Calculated properties

B2GP-PLYP-D3(BJ)//ωB97X-D3(BJ) gives gaseous Mo(PH3)⁻ (sextet, anion of: (phosphine)molybdenum) (remark: the ion is at best metastable) an electronic energy of the octet relative to the sextet of 0.43 eV.